Calculated properties

crystal  symmetry  case  method  remark  minimum interatomic distance r$_{min}$ for Cl-Cl pairs [angstrom]  closest Cl···Rh contact [angstrom]  closest Cl···Al contact [angstrom]  minimum interatomic distance r$_{min}$ for Rh-Rh pairs [angstrom]  closest Rh···Al contact [angstrom]  minimum interatomic distance r$_{min}$ for Al-Al pairs [angstrom]
AlRh  Pm-3m  Cl randomly substituted for Rh, 11.8 defects per 100 lattice sites, i.e. 24% of the Rh sublattice  DFT (PBEsol)  the lattice partly rebuilt itself on relaxing; a cell changed shape, which a film might not allow; not fully relaxed  2.69  2.32  2.21  2.75  2.33  2.56